First-principles data

| Crystal | Symmetry | Case | Functional | Remark | Result |
|---|---|---|---|---|---|
| monoclinic Ta₅Nb(100) | P2/m | film 8.5 angstroms in thickness | GGA-PBEsol | - | work function φ 3.9 eV |
| rhombohedral K₄ZnP₂(112̄0) | R3̄m | film 5.7 angstroms in thickness | DFT-LDA | doubtful: it includes the strain energy of another functional's geometry | surface formation energy 0.3 J/m² |
| monoclinic Fe₅Co₂ | C2/m | - | GGA-PBEsol | - | max. atomic spin moment m_s 2.570 μ_B |
| orthorhombic SrZrGaSb | Amm2 | - | GGA-PBE | - | ΔE_f -0.4 eV/atom |